* alpha-Al2O3 in R-3c, Ge on Al's site next to a vacancy of Al, charge -1, spin 1/2, about C1 symmetry, nucleus: Ge with 6 O at 1.84 to 1.95 Å, part of the defect, 5.46 Å from the atom with the most spin: r2SCAN on HSE06 geometries (remark: the isotropic part lacks core polarization) ⁷³Ge isotropic HF parameter a 0.19 MHz, b(⁷³Ge) (hyperfine tensor with A∥ = a + 2b) -0.01 MHz
* low quartz (silica), Al_Si–Ge_Si center, charge 0, spin 1/2, about C1 symmetry, nucleus: Ge with 4 O at 1.71 to 1.80 Å, part of the defect, 1.8 Å from the atom with the most spin: DD-PBE0 on HSE06 geometries (remark: HSE06, which gave the structure, may spread the hole too far; the isotropic part lacks core polarization) ⁷³Ge isotropic HF parameter a 17.2 MHz, b(⁷³Ge) (hyperfine tensor with A∥ = a + 2b) 0.46 MHz
* diamond cubic Si in Fd-3m, Ge on Si's site next to Zn on Si's site, charge 0, spin 1, about Cs symmetry, nucleus: Ge with 3 Si at 2.37 to 2.40 Å and 1 Zn at 2.50 Å, part of the defect and with the most spin: r2SCAN on HSE06 geometries (remark: the ground state is unsure; the isotropic part lacks core polarization) ⁷³Ge isotropic HF parameter a -15.5 MHz, b(⁷³Ge) (hyperfine tensor with A∥ = a + 2b) -6.45 MHz
* diamond-cubic germanium in Fd-3m, N_Ge defect, at the measured lattice, charge 0, spin 1/2, about C3v symmetry, nucleus: Ge with 4 Ge at 2.45 to 2.47 Å, 6.35 Å from the atom with the most spin, mean of 6 alike: DD-PBE0 on HSE06 geometries (remark: probably depends on the cell's size; sensitive to the k-mesh; the isotropic part lacks core polarization) ⁷³Ge isotropic HF parameter a -12.1 MHz, b(⁷³Ge) (hyperfine tensor with A∥ = a + 2b) -0.34 MHz
* α-gallium nitride, Ge_N defect, charge +1, spin 1, about C3v symmetry, nucleus: Ge with 4 Ga at 2.26 to 2.35 Å, part of the defect and with the most spin: PBEsol on HSE06 geometries (remark: the isotropic part lacks core polarization) ⁷³Ge isotropic HF parameter a 2.03 MHz, b(⁷³Ge) (hyperfine tensor with A∥ = a + 2b) 12.5 MHz
* rutile germanium dioxide, Vac_Ge–H_i center, charge -2, spin 1/2, about Cs symmetry, nucleus: Ge with 6 O at 1.77 to 1.96 Å, 4.34 Å from the atom with the most spin: DD-PBE0 on HSE06 geometries (remark: the isotropic part lacks core polarization) ⁷³Ge isotropic HF parameter a 1.13 MHz, b(⁷³Ge) (hyperfine tensor with A∥ = a + 2b) 0.01 MHz
* zinc-blende SiGe in F-43m, vacancy of Si, an ordered alloy, charge -2, spin 1, about C3v symmetry, nucleus: Ge with 4 Si at 2.40 to 2.42 Å, 4.12 Å from the atom with the most spin, mean of 6 alike: r2SCAN on HSE06 geometries (remark: the ground state is unsure; the isotropic part lacks core polarization) ⁷³Ge isotropic HF parameter a -5.06 MHz, b(⁷³Ge) (hyperfine tensor with A∥ = a + 2b) -0.93 MHz
* HfZrO4 in Pc, Ge on Hf's site, polar orthorhombic phase, Hf and Zr in alternate (001) planes, charge +1, spin 1/2, about C1 symmetry, nucleus: Ge with 6 O at 1.89 to 1.98 Å, part of the defect, 1.89 Å from the atom with the most spin: PBEsol on HSE06 geometries (remark: the isotropic part lacks core polarization) ⁷³Ge isotropic HF parameter a 12.4 MHz, b(⁷³Ge) (hyperfine tensor with A∥ = a + 2b) 0.19 MHz